DFT results

r2SCAN gives SrCu$_4$Zn$_8$ (I4/mmm) a permittivity at 633 nm (ε1) of -14 and a permittivity at 633 nm (ε2) of 14. r2SCAN predicts that Sr$_5$LaMg$_6$ (Immm) has a permittivity at 633 nm (ε1) of -6.2 and a permittivity at 633 nm (ε2) of 12. r2SCAN+rVV10 gives Y$_4$Sb$_2$PSe (P2/m) a permittivity at 633 nm (ε1) of 8.0 and a permittivity at 633 nm (ε2) of 8.2. r2SCAN gives LaAgSbO (P4/nmm) a permittivity at 633 nm (ε1) of 3.1 and a permittivity at 633 nm (ε2) of 0.82. r2SCAN gives Y$_2$Ni$_4$CuGa$_3$ (P-4m2) a permittivity at 633 nm (ε1) of -5.7 and a permittivity at 633 nm (ε2) of 16. r2SCAN predicts that CaGa$_3$Al$_4$ (P4/mmm) has a permittivity at 633 nm (ε1) of -3.1 and a permittivity at 633 nm (ε2) of 31. r2SCAN predicts that SrInAl (Ima2) has a permittivity at 633 nm (ε1) of 7.2 and a permittivity at 633 nm (ε2) of 30. r2SCAN+rVV10 gives La$_4$Sb$_2$PTe (P2/m) a permittivity at 633 nm (ε1) of 8.7 and a permittivity at 633 nm (ε2) of 7.3. r2SCAN gives Co$_3$CrN$_4$ (I-42m) a permittivity at 633 nm (ε1) of -0.18 and a permittivity at 633 nm (ε2) of 20. r2SCAN predicts that Y$_4$Mg$_3$Cu$_2$ (C2/m) has a permittivity at 633 nm (ε1) of -4.6 and a permittivity at 633 nm (ε2) of 16. r2SCAN gives Y$_6$CuAl$_5$ (Cmmm) a permittivity at 633 nm (ε1) of 0.49 and a permittivity at 633 nm (ε2) of 28. r2SCAN predicts that Cu$_2$PtSi (Immm) has a permittivity at 633 nm (ε1) of -4.0 and a permittivity at 633 nm (ε2) of 18. r2SCAN gives MnCuZn2 (P4/mmm) a permittivity at 633 nm (ε1) of -9.0 and a permittivity at 633 nm (ε2) of 11. r2SCAN predicts that BaAg$_4$In (F-43m) has a permittivity at 633 nm (ε1) of -9.9 and a permittivity at 633 nm (ε2) of 26. r2SCAN+rVV10 predicts that LiPb$_2$SbSe$_4$ (Imma) has a permittivity at 633 nm (ε1) of 13 and a permittivity at 633 nm (ε2) of 28. r2SCAN predicts that ScAuIn (P6$_3$/mmc) has a permittivity at 633 nm (ε1) of -3.5 and a permittivity at 633 nm (ε2) of 19.